Formula; Space group; System; Functional; Remark; Average volume per atom [Å3/atom]
In4TeSe2S; P3m1; -; SevenNet-l3i5+D3(BJ) (machine-learned potential); -; 30.4
TaWO4; Cmmm; -1% biaxial strain in the (001) plane; DFT-PBE; -; 11.5
tetragonal Hg2TeS; P-4m2; -; DFT-PBEsol; doubtful; 29.9
rhombohedral BiInSb2Te6; R3m; P = 1 GPa; PBE+D3(BJ); -; 30.9
trigonal CdZnTe2; P3m1; -; PBE+D3(BJ); -; 31.1
trigonal Mg2ZnO3; P-3m1; (0001)-plane biaxial strain: +2%; DFT (LDA); -; 9.4
orthorhombic Hf2CSi; Pmm2; -; PET-MAD-S 1.6 (machine-learned potential); -; 16.3
monoclinic Ti2PtPdSi4; Pm; P = 7.5 GPa; DFT-r2SCAN; -; 14.1